Calculated properties

With Boltzmann equation in r²SCAN+rVV10, we obtain for Zr2Co2SnTe in Pmc21 (remark: without scattering by electrons or spins; metallic, and in good metals electrons carry most of the heat; the lattice part leaves out scattering by electrons, so may be too high) a κ_L,max/κ_L,min at 300 K (r2SCAN, BTE) of 1.07, a lattice thermal conductivity along the least conductive direction at 300 K (BTE, r2SCAN) of 3.99 W m-1 K-1 and an average lattice thermal conductivity at 300 K (r2SCAN+rVV10) of 4.2 W m-1 K-1.
With r²SCAN, of the electrons alone, at long wavelengths, we obtain for Li2MgHfNb2W3O18 in P3 a Δn of 0.053 and an index of refraction (n) of 2.212.
With DFT (r2SCAN), we obtain for Tb18CuAl5 in P-62m (remark: 4f moments left out; the magnetic order is undecided) a magnetic moment of 0.02 μB per atom.
With r²SCAN+rVV10, we obtain for Mg2In2SeS4 in P-3m1 a crystal density of 3.91 g/cm^3, a signed distance to the hull of all other phases (positive above) of 55 meV/atom and a cohesion energy of 3.78 eV atom⁻¹.
With perturbation theory (r²SCAN), we obtain for Cu3Sn2Ge3P6 in I-43m (temperature: 600, bands: hse06, carriers: electrons, doping: 19) an ε_∞ (AMSET input) of 24.3.
Calculations on MgAl2Zr7N11 in Cm with r²SCAN, for the best-conducting or the mean polarisation (remark: above a zero of ε1 at 1.75 eV that is too damped to count) yield an energy ħω_pl of the lowest plasma resonance (highest-conductivity or mean polarisation) of 15.79 eV.
Calculations on LiCuBe6Al in P3m1 with DFT (r2SCAN) yield a formation energy from the elements of -0.07 eV atom⁻¹.
With DFT (PBEsol), we obtain for Cs6HgTl6Ge6 in R-3 a bulk modulus of 7 GPa.
Calculations on Rb10Cu2Cd3Sn3Sb2 in Cmcm with DFT (r2SCAN) yield a phonon thermal conductivity κ_ph in the direction where it is highest, from the Boltzmann equation with r2SCAN at 300 K of 0.48 W m-1 K-1.
Calculations on KGaO2 in Pbca with hybrid DFT (HSE06) yield a calculated E_g (direct) of 4.95 eV.
Calculations on ZnBe7O8 in P-42m with DFT (r2SCAN) yield a bulk modulus of 213 GPa.
Calculations on HfOS in P213 with DFT (r2SCAN) yield a crystal density of 8.21 g/cm^3, a signed distance to the hull of all other phases (positive above) of -4 meV/atom and a cohesion energy of 6.86 eV atom⁻¹.
Calculations on Lu5Zr2TiN8 in C2/m with r²SCAN, for the best-conducting or the mean polarisation yield an energy ħω_pl of the lowest plasma resonance (highest-conductivity or mean polarisation) of 1.95 eV.
With r²SCAN+U, we obtain for CrVO3 in R3c a shear modulus of elasticity of 106 GPa and a Young's modulus (Y) of 275 GPa.
With PBEsol, from the Fermi surface, we obtain for LiCu12Al16 in I-43m a mean plasma energy ħω_p of 5.03 eV.
Calculations on InGa2P3 in Imm2 with r²SCAN+rVV10 yield a mean atomic volume of 21.8 A^3/atom.
Calculations on B2AsP in Pna21 with hybrid DFT (HSE06) yield a calculated E_g (direct) of 1.81 eV, a calculated fundamental gap including spin–orbit effects of 1.77 eV, a crystal density of 4.23 g/cm^3 and a signed distance to the hull of all other phases (positive above) of 25 meV/atom.
With DFT (r2SCAN), we obtain for LaPt2B2C in I4/mmm a calculated E_gap of 0.00 eV. In the lab, it shows a band gap of 0 eV (LuNi2B2C type, a metal, no gap).
Calculations on Co10Al3B8 in Immm with DFT (r2SCAN) yield a shear modulus of elasticity of 138 GPa and a Young's modulus (Y) of 347 GPa.
With Boltzmann equation in r²SCAN, we obtain for CeGeO4 in I41/a (temperature: 300) a lattice thermal conductivity (κ_xx + κ_yy + κ_zz)/3 at 300 K (r2SCAN, BTE) of 7.06 W m-1 K-1, a lowest directional κ_L at 300 K (r2SCAN) of 6.10 W m-1 K-1, a κ_L,max/κ_L,min at 300 K (r2SCAN, BTE) of 1.23, a mean relative phonon linewidth at 300 K (BTE, r2SCAN) of 1.48 % and a fraction of the phonon thermal conductivity carried by interband tunneling at 300 K (r2SCAN BTE) of 5.13 %.
With r²SCAN+D4, we obtain for Y3N2F2 in R-3m a width of the transparency window above the lowest plasmon of 1.27 eV, a width of the energy window where the principal components of Re ε differ in sign of 1.26 eV, a chroma of 30, a L* value of 66, a CIE a* of -2 and a b* of 29.
Calculations on D019 ZrNi3 with DFT (r2SCAN) yield a crystal density of 8.65 g/cm^3, a signed distance to the hull of all other phases (positive above) of -32 meV/atom, a cohesion energy of 5.35 eV atom⁻¹ and a density of states at the Fermi level of 0.33 per eV per atom. Experiment gives ZrNi3 (P63/mmc) a density of 8.3 g/cm³.
Calculations on Sc4AsS3 in I4/mmm with DFT (r2SCAN) yield a formation energy from the elements of -2.00 eV atom⁻¹.
With r²SCAN+U, we obtain for FeSc(BO3)2 in R-3 a maximum local magnetic moment of 4.09 μB, a magnetization of 0.00 T and a ferromagnetic stabilization energy relative to the lowest competing magnetic order of -3 meV per magnetic atom.
With DFT (r2SCAN), we obtain for Ag2ZnGeS4 in I-42m a high-frequency dielectric constant ε_∞ (r2SCAN) of 6.57.
Calculations on V2WO8 in P212121 (temperature: 300) with Boltzmann equation in r²SCAN+U yield a Tr(κ_ph)/3 at 300 K from the phonon Boltzmann equation at the r2SCAN+U level of 1.45 W m-1 K-1, a minimum over directions of the lattice thermal conductivity κ_l at 300 K from Boltzmann transport using r2SCAN with a Hubbard U correction of 1.29 W m-1 K-1, a lattice thermal conductivity anisotropy κ_max/κ_min at 300 K (r2SCAN+U, BTE) of 1.30, a mean relative phonon linewidth at 300 K (r2SCAN+U) of 7.0 % and a r2SCAN+U coherence fraction κ_C/(κ_P + κ_C) at 300 K of 66 %.
Calculations on NF3 in P63mc with a learned potential, harmonic, on a structure that the potential relaxed and DFT didn't yield a frequency of the softest zone-centre optic mode with a machine-learning interatomic potential (negative when imaginary) of 6 cm⁻¹, a highest Γ-point phonon frequency without LO-TO splitting (machine-learning potential) of 1053 cm⁻¹, a lowest vibrational wavenumber among modes that double the unit cell (machine-learned force field, negative when imaginary) of 20 cm⁻¹, a most negative phonon frequency (MLIP, 0 if no imaginary modes) of 0 cm⁻¹, a MLIP maximum phonon frequency of 1054 cm⁻¹ and a MLIP-predicted mean phonon wavenumber of 405 cm⁻¹.
With HSE06+D3, we obtain for CdInAsS in R3m a magnetic moment of 0.00 μB per atom.
Calculations on K2Te2 in Pbam with hybrid DFT (HSE06) yield a calculated E_gap of 0.94 eV.
With DFT (r2SCAN), we obtain for AgCdGaTeSe2 in C2221 a magnetic moment of 0.00 μB per atom.
With r²SCAN+U, with HSE06's ε∞, we obtain for trirutile Cr2MoO6 a static ε_r of 21.5.
Calculations on Ti5O9(SO4) in P-1 with hybrid DFT (HSE06) yield a magnetic moment of 0.00 μB per atom.